First-principles data

With transition-state theory on ωB97M-V//r2SCAN+rVV10, we obtain for the etch step (*CH2)2(*O)SiF + H(g) → (*CH2)(*O)SiF• + *CH3 (H• breaking the Si-C back bond, from the C side; CH2 in place of two of the site's O neighbours) on hydroxylated α-cristobalite SiO2(101) with 4.9 single silanols per nm² (cell area 1.63 nm²) (remark: r2SCAN+rVV10 missed its lab check on barriers; semilocal DFT tends to lower or remove radicals' barriers) a log10 of the reaction rate per free site (s⁻¹) from the gas at 1 Torr and 25 °C of -20.4, a log10 of the reaction rate per free site (s⁻¹) from the gas at 1 Torr and 250 °C of -9.5 and a log10 of the reaction rate per free site (s⁻¹) from the gas at 1 Torr and 600 °C of -3.6.

With transition-state theory on r2SCAN+rVV10, we obtain for the reaction GeH4(g) + Cl* → GeH3* + HCl(g) (exchange with a surface group; the two bonds swap partners) at a surface Si atom on chlorine-covered silicon (110) surface (surface supercell of 1.25 nm²) (remark: not checked against measurements; includes the strain of a crowded layer) a log10 of the reaction rate per free site in s⁻¹ from the gas at 1 Torr and 400 °C of -23.1, a log10 of the reaction rate per free site in s⁻¹ from the gas at 1 Torr and 600 °C of -17.2, a log10 of the reaction rate per free site in s⁻¹ from the gas at 1 Torr and 800 °C of -13.4 and a log10 of the reaction rate per free site in s⁻¹ from the gas at 1 Torr and 1000 °C of -10.8.

Calculations on the reaction SiH3CH3(g) → SiH2CH3* + H* (dissociative adsorption; SiH2CH3 goes to the Ge atom and H to the Si atom) at the two atoms of one dimer (bare Si and bare Ge) on clean Si(001)-2×1 (2.36 nm² cell) with transition-state theory on rev-vdW-DF2//r2SCAN+rVV10 (remark: r2SCAN+rVV10 missed its lab check on barriers) yield a log10 of the reaction rate per free site in s⁻¹ from the gas at 1 Torr and 400 °C of 2.0, a log10 of the reaction rate per free site in s⁻¹ from the gas at 1 Torr and 600 °C of 2.0, a log10 of the reaction rate per free site in s⁻¹ from the gas at 1 Torr and 800 °C of 2.1, a log10 of the reaction rate per free site in s⁻¹ from the gas at 1 Torr and 1000 °C of 2.1, a log10 of the surface reaction rate constant in s⁻¹, starting from the adsorbed state, at 400 °C of 8.7 and a log10 of the surface reaction rate constant in s⁻¹, starting from the adsorbed state, at 600 °C of 9.6.

Calculations on the etch step (*Ge)2GeBr2 + HBr(g) → (*Ge)GeBr3 + *GeH (HBr breaking the Ge-Ge back bond; once the site has reacted with 1 Br2) on Ge(100)-(2×1), with one Br on each dimer atom (1.28 nm² cell) with transition-state theory on RPBE//r2SCAN+rVV10 (remark: r2SCAN+rVV10 missed its lab check on barriers; includes the strain of a crowded layer; one ligand starts as a bridge to another atom; other bonds change too) yield a log10 of the reaction rate per free site in s⁻¹ from the gas phase at 1 Torr and 25 °C of -41.4, a log10 of the reaction rate per free site in s⁻¹ from the gas phase at 1 Torr and 250 °C of -22.6 and a log10 of the reaction rate per free site in s⁻¹ from the gas phase at 1 Torr and 600 °C of -12.4.